formula, symmetry, case, method, remark, result, measured
S2Se3TeZn6, "P3m1, #156", "point defect V_S[0] (site 1 of 2), cell size N_atoms = 36", HSE06@PBE, -, calculated highest occupied to lowest unoccupied eigenvalue gap 1.056 eV, -
BiGeSbTe4, -, "point defect B_Ge in a sheet, 1 out of 4", DFT (PBE), -, calculated maximum gap around the Fermi energy 0.714 eV; calculated highest occupied to lowest unoccupied eigenvalue gap 0.000 eV, -
Ca5Si3, "Fmmm, #69", -, DFT (PBEsol), -, cell parameter a 10.68 Å; b-axis lattice constant 10.69 Å; c 14.58 Å, -
Al2S6Zn3, "R3, #146", "point defect In_Zn, 1 out of 9", DFT (PBE), "doubtful: the moment doesn't fit the electron count, so bands are partly filled on this k-mesh", cell spin magnetic moment 0.875 μ_B; highest spin moment of any atom 0.284 μ_B, -
PdNiGeSi, P21/m, "(001) surface, 18.0 Å film", DFT-LDA, doubtful: it includes the strain energy of another functional's geometry, E_surf 1.6 J/m², -
Sn2Mo2S7Se, Pm, "neutral Sn vacancy (next to 6 S), 24-atom cell", PBE+D3(BJ), -, density of states within about 0.4 eV of the Fermi energy 0.456 states/eV per atom, -
AlGaN5Y3, "Cm, #8", -, PET-MAD-S 1.6 (machine-learned potential), -, cell volume per atom 13 A^3/atom, -
hP12-WB2, P63/mmc, "C substituting for B (site 2 of 3), 1 in 32", DFT (PBE), -, density of states within about 0.4 eV of the Fermi energy 0.306 states/eV per atom, -
AlAs (aluminum arsenide), -, "(110) surface, d_slab = 8.0 Å", DFT (PBEsol), -, calculated smallest valence-to-conduction band gap at the same k-point 1.544 eV, bulk AlAs (F-43m): smallest direct gap = 2.9 eV (300 K)
MgCoGeO4, Imma, -, PBEsol+U, -, highest spin moment of any atom 2.688 μ_B, -
CoGe2 (cobalt digermanide), "P-3m1, #164", -, AM05, -, magnetic moment per atom 0.0 μ_B/atom, -
CN4Ti5, "C2/m, #12", "point defect V_N[0] (site 1 of 2), cell size N_atoms = 30", rev-vdW-DF2, -, density of states within about 0.4 eV of the Fermi energy 0.374 states/eV per atom, -